Computed values

Ge substituting for Al in HfCu2Al [P63/mmc] (1 in 8) was studied in DFT-r2SCAN, where its mean density of states in a window of roughly ±0.4 eV centred on EF equals 0.324 states/eV per atom.

A (100) film of Mg4CuZn (about 13 Å thick, with Ca for the outermost Mg) was studied in DFT (LDA), where its calculated band-gap energy equals 0.00 eV.

Measurements on Pb3O4 (P42/mbc) find a band gap of 2.1 eV (n-type). Within DD-RSH-CAM, Cd_Pb (3-fold site) in Pb3O4 (red lead) [P4_2/mbc, #135] (substitution level 1/12) is found to have a calculated maximum bandgap in the neighbourhood of the Fermi energy of 3.068 eV and a calculated E_LUMO − E_HOMO of 3.068 eV.

Within HISS, the (100) facet of BeCdSe2 [Pmn2_1, #31] (d_slab = 5.8 Å) is found to have an electron affinity (EA) of 3.34 eV.

Zr4AgAu3Zn8 [Imm2, #44] was studied in DFT-PBEsol, where its atomic volume equals 16.5 Å³/atom.

ThIrAl [P-62m, #189] was studied in r²SCAN-L, where its mean density of states in a window of roughly ±0.2 eV centred on EF equals 0.582 states/eV per atom.

The (100) facet of Pb2FeTaO6 (lead iron tantalate) [I4/m, #87] (d_slab = 5.6 Å) was studied in DFT-PBEsol (remark: not the ground state), where its electron affinity (EA) equals 3.30 eV.

Within DFT-PBEsol, a (010) film of Cs4RuO4 (about 13 Å thick (on the ordered crystal's own axes)) is found to have an ionization potential of 2.81 eV.

MgIr2O6 [P4_2/mnm, #136] was studied in DFT-HSE06, where its mean density of states in a window of roughly ±0.4 eV centred on EF equals 0.237 states/eV per atom.

Cr3C2 (chrome carbide) [Cmcm, #63] was studied in DFT-HSE06, where its mean density of states in a window of roughly ±0.4 eV centred on EF equals 0.455 states/eV per atom.

The (100) facet of Ti2Al [Pnma, #62] (d_slab = 10.2 Å) was studied in r²SCAN+D3(BJ), where its work function φ equals 3.73 eV.

Measurements on CsCaBr3 (Pm-3m) find a density of 3.72 g/cm³ (Eu2+-doped). Within DFT-r2SCAN, CsCaBr3 (cesium calcium bromide) [Cmcm, #63] is found to have a lattice parameter a of 4.341 Å, a b lattice parameter of 14.90 Å, a lattice constant c of 11.19 Å, a density of 3.787 g/cm³, a ⟨dNN⟩ of 3.058 Å and a minimum interatomic distance of 2.890 Å.